First-principles data

Within PET-MAD, by classical dynamics, TiVC2 (space group R-3m) (temperature: 3200) is found to have an average linear CTE (300–3200 K, MD with a universal MLIP) of 9.5 10⁻⁶/K.